formula  space group  case  theory  remark  result  measured
Nd₂SbTe₃  P4₂/nmc, no. 137  -  r²SCAN+rVV10  4f moments left out  net spin moment 0.00 μ_B/atom  -
ZnCa₂Si₃  Imm2, no. 44  -  DFT-r2SCAN  -  net spin moment 0.00 μ_B/atom  -
SnRb₂O₂  P2₁/m, no. 11  -  DFT-r2SCAN  -  net spin moment 0.00 μ_B/atom  -
cotunnite-type PbBr₂  Pnma, no. 62  temperature: 600, bands: hse06, doping: 20  Boltzmann transport at a constant relaxation time (r²SCAN's bands fitted to HSE06's, with spin-orbit coupling)  -  thermopower at 600 K for electron doping of 10²⁰ cm⁻³ within the constant scattering time approximation -361 uV/K; conductivity effective mass at an electron concentration of 10²⁰ cm⁻³ and 600 K 3.18 m0; complexity factor Nv*K* at an electron doping level of 10²⁰ cm⁻³ and T = 600 K 1.3; n-type PF_max (600 K, τ = 10 fs) 23.8 μW/(cm K²); (S²σ)_max for electron doping along the highest-PF axis (CRTA, τ = 10 fs, T = 600 K) 42.4 μW/(cm K²); peak σS² along the most favorable axis relative to σS² along the least favorable axis at equal n-type doping (600 K) 3.4  -
Tl₂Li₅Sb  I4/mmm, no. 139  -  DFT-r2SCAN  -  volume per atom 19.3 Å³/atom  -
PbHgBa  P6₃/mmc, no. 194  -  r²SCAN+rVV10  -  net spin moment 0.00 μ_B/atom  -
AlIrCa₂  R3m, no. 160  wavelength: 633, thickness: 10  r²SCAN, from the optical spectrum  -  plasma frequency of the Drude term 3.90 eV  -
YAlSi3  Imma  -  DFT-PBEsol  -  mass per unit volume 3.92 g/cm3; density of states at the Fermi level 0.41 per eV per atom  -
SnI₂·2H₂O  I4̄m2, no. 119  -  rev-vdW-DF2  -  mass per unit volume 3.73 g/cm3; E_hull (compound itself excluded from the hull) 71 meV/atom  -
Pd₂AsSe₃  P2₁, no. 4  -  r²SCAN+rVV10  -  net spin moment 0.00 μ_B/atom  -
Lu3GaO6  R-3  -  DD-r²SCANH with spin-orbit coupling  -  difference between the lowest direct and fundamental band gaps (E_dir − Eg) in DD-r2SCANH 0.14 eV  -
BaTlSe₂  I4̄2m, no. 121  -  DFT-HSE06  -  computed bandgap 1.85 eV  -
NaCl-type SrO  -  start: r²SCAN  GW (G0W0@r²SCAN)  -  computed bandgap 5.61 eV  band gap = 5.8 eV
CdCa₂Sr  Cmcm, no. 63  -  DFT-PBEsol  -  mass per unit volume 3.12 g/cm3; density of states at the Fermi level 1.08 per eV per atom  -
ZnNiBaP₄  I4̄m2, no. 119  -  DFT-r2SCAN  -  maximum phonon frequency ω_max at the Gamma point (no NAC) 458 cm⁻¹; lowest optic-mode frequency ω_opt,min 64 cm⁻¹; in-phase vibration frequency of Ba and its periodic replicas 71 cm⁻¹  -
HfLiRbSe₃  Cmcm, no. 63  -  G0W0@r²SCAN (with r²SCAN's spin-orbit coupling added)  -  computed minimum direct band gap (G0W0+SOC) 2.40 eV; computed difference between the direct and fundamental band gaps (G0W0+SOC) 0.11 eV  -
Al₂RhLi  Fm3̄m, no. 225  -  DFT-r2SCAN  -  ρ(300 K) 8.7 uOhm cm  -
Pt₄CsSi₄  I422, no. 97  -  r²SCAN, from the optical spectrum  -  plasma frequency of the Drude term 2.86 eV  -
PtRu₂Ta₃  Pmma, no. 51  -  DFT-r2SCAN  -  mass per unit volume 16.26 g/cm3; E_hull (compound itself excluded from the hull) 96 meV/atom; E_coh per atom 7.44 eV atom⁻¹; density of states at the Fermi level 0.72 per eV per atom  -
TaO₅P  Ama2, no. 40  -  G0W0@r²SCAN (with r²SCAN's spin-orbit coupling added)  -  computed minimum direct band gap (G0W0+SOC) 5.97 eV; computed difference between the direct and fundamental band gaps (G0W0+SOC) 0.05 eV  -
AlGaSiO₄  Pna2₁, no. 33  -  an independent-particle absorption spectrum (r²SCAN, shifted to HSE06's gap)  -  birefringence at 589 nm 0.124; refractive index n (λ = 589 nm) 1.86; computed optical absorption edge minus bandgap 0.26 eV  -
PtInAl  Cmce  -  DFT-r2SCAN  -  net spin moment 0.00 μ_B/atom  -
RbAsO2  Pbcm  -  DFT-r2SCAN  -  formation energy from the elements -1.64 eV atom⁻¹  -
SnCd₂Rb₂Sb  P4mm, no. 99  -  DFT-r2SCAN  -  ρ(300 K) 37.6 uOhm cm  -
AlCuNa₂Sb₂  P4̄m2, no. 115  -  DFT-r2SCAN  -  formation energy from the elements -0.36 eV atom⁻¹  -
Ga₉Ni₇  P3̄m1, no. 164  -  DFT-r2SCAN  -  mass per unit volume 8.30 g/cm3; E_hull (compound itself excluded from the hull) 24 meV/atom; E_coh per atom 4.03 eV atom⁻¹; density of states at the Fermi level 0.33 per eV per atom  -
Ni₃P  Pnma, no. 62  -  PBEsol, from the Fermi surface  -  average plasma frequency 3.24 eV  -
ordered Ba₀.₅Ca₀.₅B₄O₇  Pm, no. 6  -  DFT-PBEsol  -  volume per atom 8.5 Å³/atom  -
Ba2IrH5  Pmn21  -  HSE06 with spin-orbit coupling  -  HSE06-calculated overall uniaxial share of spin polarisation at the valence band edge 100 %; valley splitting at the valence band maximum (HSE06) 0.000 meV  -
PaTe  Pm-3m  -  r²SCAN+rVV10  -  volume per atom 26.6 Å³/atom  -
Rh₄Ca₃K₉Si₄  P4/mmm, no. 123  -  DFT-r2SCAN  -  minimum ħω_p over polarizations 2.55 eV; flat-surface absorptance averaged over the solar spectrum 40 %; Q_LSP (−ε′/ε″) at 633 nm 0.96; reflectivity at 633 nm 54 %; T_vis (daylight, 10 nm thick film) 69 %; polarization-dependent reflectance difference (633 nm) 34 points  -
AlGaSe₃  Cmc2₁, no. 36  -  HSE06+D3  -  computed bandgap 2.48 eV  -